PBEsol run on MgCd2SeSTe in No. 8 finished: calculated density = 4.787 g/cc, avg. NN distance rNN = 2.551 Å, mean separation ⟨d⟩ between sulfur and its 4 closest neighbors = 2.522 Å, mean separation ⟨d⟩ between selenium and its 4 closest neighbors = 2.624 Å
PBEsol run on ZnMg2 in No. 140 finished: calculated density = 3.265 g/cc, avg. NN distance rNN = 2.753 Å, cell length a = 6.628 Å, c = 5.279 Å, mean bond length between the Mg site and its 15 nearest neighbours = 3.212 Å